Simulation summary

Formula, System, Theory, Remark, Result
chd* → cyclo[CH2CHCHCHCHCH]* + H* over ruthenium (0001) precovered with 4.9 C2H5 adsorbates per nm², "1.02 nm² cell, chd: 1,3-cyclohexadiene", r²SCAN+rVV10//rev-vdW-DF2, "the same calculation in rev-vdW-DF2 missed its lab check on clean surfaces' barriers; the layer has a lower arrangement that the search missed; the layer rearranges into a higher form than its reference, and a lower one may exist; the search may have missed a lower arrangement of the layer", "forward barrier Ea,fwd, referenced to the adsorbed reactant 0.20 eV; TS energy shift, covered minus clean surface, gas-referenced 2.00 eV"
reaction Rh(acac)(cod)* → Rh(cod)* + acac* on Rh(211) precovered with 11.2 B per nm², "1.78 nm² cell, acac: acetylacetonate, cod: 1,5-cyclooctadiene", RPBE//rev-vdW-DF2, "the surface itself rearranges; the reactant is unbound in this method, so this means little", "forward barrier Ea,fwd, referenced to the adsorbed reactant 0.25 eV"